{"compound": "Sc4CoAl", "space_group": "#216", "method": "r2SCAN meta-GGA", "states at the Fermi level [per eV per atom]": 0.68}